First-principles data

DFT (PBEsol) gives Ga2 Sr2 Zn1 (C2/m) a D(E) averaged from about 0.2 eV below to about 0.2 eV above EF of 0.636 states/eV per atom, a G_VRH of 22.00 GPa, an E_VRH of 55.46 GPa, a ν (Hill average) of 0.261, a polycrystalline longitudinal sound velocity of 3.695 km s⁻¹ and a polycrystalline transverse sound velocity of 2.102 km s⁻¹.